Formula  Space group  System  Method  Highest spin moment of any atom [Bohr magnetons]
VPt$_{3}$S$_{2}$Se$_{6}$  Pm  freestanding sheet, 2-layer-thick film  r²SCAN+D3(BJ)  1.382